formula & space group & system & theory & remark & electron affinity [eV] \\
\hline
PbFI & P4/nmm & sheet, 2 layers & rev-vdW-DF2 & - & 4.53 \\
In$_{2}$MnZr$_{2}$S$_{6}$ & C2/m & (010) surface plane, 10.9 Å thin film & r²SCAN+rVV10 & not the ground state & 4.39 \\
PdBiTe & P2$_{1}$3 & (001) surface plane, 6.6 Å thin film & optB88-vdW & - & 4.40 \\
CrSCl & P3m1 & sheet, 3-layer & HSE06 & doubtful & 6.21 \\
TiGeO$_{4}$ & P2$_{1}$/c & (001) surface plane, 9.8 Å thin film & HSE06 & - & 4.28 \\
NaTlO2 & I41/amd & (101) surface, 12.8 Å film & WC & - & 3.49 \\
NaLiZnO2 & C2/m & (100) surface, 15.8 Å film & HSE06 & - & 1.61 \\
As$_{2}$Se$_{3}$ & - & sheet & HISS & - & 4.49 \\